Computed values

Compound, Symmetry, Theory, Remark, Electron effective mass [m_e]
CsBeAs, No. 194, DFT (PBEsol), -, 0.28
BaSr2O3, Immm, DFT (r2SCAN), doubtful, 0.52
InGaSe3, No. 9, MGGAC, -, 0.22
Hf2S3Se, No. 12, r²SCAN+D3(BJ)-ATM, doubtful, 0.48
ThOHI, R-3m, HSE06+D3(BJ), -, 1.23
CsNaLi2Se2, No. 99, mBEEF, -, 0.37
Na2H2ClF3, No. 6, HLE17, -, 0.63
BaSrZnP2, No. 36, hybrid DFT (HSE06), -, 0.34
BaCa5HfO8, No. 71, DFT (PBEsol), -, 0.68
ScAuS2, No. 166, AM05, doubtful, 0.57
In2SeS, No. 160, GAM, -, 0.15
ZnY2O4, No. 63, PBEsol+U, -, 0.37
Cs2HgSiSe4, No. 121, r²SCAN+SOC, doubtful, 0.39
RbGaBr2Cl, No. 2, r²SCAN+D3(BJ)-ATM, -, 0.84
Zn2ScAl3O8, No. 166, SG4, -, 0.35
AgY2AsTe2, No. 119, DFT (r2SCAN), -, 1.16
CaH4Se2Br2, C2/m, DFT (r2SCAN), -, 0.80
NaAgF2, P63/mmc, DFT (PBEsol), -, 0.53
GaAl2BN4, No. 82, MS1, -, 0.45
Al2InB2As5, No. 8, DFT (PBEsol), doubtful: the gap is so narrow that the bands may be inverted, 0.28
CdZn7S5Se3, No. 156, DFT (r2SCAN), -, 0.17
Zn6S2Te3Se, P1, DFT (r2SCAN), -, 0.14
CaCu2SiSe4, No. 121, DFT (PBEsol), -, 0.15
Cu2InBSe4, I-4, r²SCAN+SOC, -, 0.11